DFT results

Task: estimate the detailed balance with unit sticking on RPBE//rev-vdW-DF2 result for AlI adsorbed on Al-terminated Ni2Al3(10-11) (remark: the same calculation in rev-vdW-DF2 missed its lab check on binding energies).
Answer: log10 of the desorption rate constant in s⁻¹ at 200 °C -6.2, log10 of the desorption rate constant in s⁻¹ at 300 °C -2.3 and log10 of the desorption rate constant in s⁻¹ at 400 °C 0.4

Q: What does hybrid DFT (HSE06) give for the vacancy-Hf pair (v(In)–Hf(In)) in bixbyite In2O3 [Ia-3] (charge -1, spin 1/2, on the In site with 6 O at a mean 2.18 Å and the In site with 6 O at a mean 2.19 Å, about C1 symmetry, nucleus: In with 6 O at 2.10 to 2.27 Å, 2.22 Å from the atom with the most spin) (remark: this charge is never the stable one; the isotropic part lacks core polarization)?
A: The Fermi contact hyperfine parameter a of ¹¹⁵In is -72.4 MHz and the anisotropic ¹¹⁵In hyperfine interaction constant b (A∥ = a + 2b) is -2.58 MHz.

Task: estimate the DFT (r2SCAN) result for a free-standing 1.86 nm thick (110) film of CoSi [P213] (T = 300 K, J ∥ [001], thickness 36 atomic layers, Si outermost on both faces, cuts 0.58 Å above the Co/Si layer beneath, resolved by atomic-sphere projection weights) (remark: magnetic here, unlike the bulk, perhaps spuriously; functionals differ widely on its moments).
Answer: proportion of the total ballistic conductance G_bal in atomic plane 1 from the top (a plane of silicon) 1.0 %, proportion of the total ballistic conductance G_bal on the Co and Si atoms of plane 2 from the top 6.9 %, proportion of the total ballistic conductance G_bal in atomic plane 3 from the top (a plane of cobalt) 4.5 %, proportion of the total ballistic conductance G_bal in atomic plane 4 from the top (a plane of cobalt) 3.7 %, proportion of the total ballistic conductance G_bal on the Co and Si atoms of plane 5 from the top 4.7 % and proportion of the total ballistic conductance G_bal in atomic plane 6 from the top (a plane of silicon) 0.4 %

Task: estimate the ωB97X-D3(BJ) result for the product complex of the gas-phase protolysis Nb((CH3)3CN)(N(CH3)2)3 + N2H4 → Nb((CH3)3CN)(N(CH3)2)2(NH2NH) + HN(CH3)2 (singlet).
Answer: niobium–nitrogen distance for the bond that the reaction cleaves 2.47 angstrom, Mayer bond order of the Nb–N bond broken in the reaction 0.25, hydrogen–nitrogen distance for the bond that the reaction cleaves 2.74 angstrom, Mayer bond order of the H–N bond broken in the reaction 0.00, distance between the Nb and N atoms that become bonded in the reaction 2.08 angstrom and Mayer bond order of the Nb–N bond formed in the reaction 1.10